Calculated properties

## rhombohedral Mg₂Sc₂Pt₃ (R3̄m, No. 166), (101̄1) slab, slab thickness = 11.6 Å
HISS results
remark: doubtful: it includes the strain energy of another functional's geometry
surface energy: 1.52 J/m²

## Sc2SeS (R3m), (11-20) surface, 10.9 Å film
DFT (PBEsol) results
surface energy: 1.27 J/m²

## orthorhombic SrMgGe₃ (Cmcm, No. 63), (001) slab, slab thickness = 6.1 Å
DFT-LDA results
remark: doubtful: it includes the strain energy of another functional's geometry
surface energy: 0.87 J/m²

## orthorhombic Hf₃CSb (Cmcm, No. 63), (100) slab, slab thickness = 7.0 Å
hybrid DFT (HSE06) results
remark: doubtful: it includes the strain energy of another functional's geometry
surface energy: 2.20 J/m²